First-principles data

Compound	Space group	Functional	Result
orthorhombic Ni₃MoO₄(TeO₃)₂	P2₁2₁2₁, No. 19	r2SCAN+U	hole mass (along a) 16 m_e; hole mass (along b) 38 m_e
SrNi12B6	R-3m	r²SCAN	calculated band gap 0.00 eV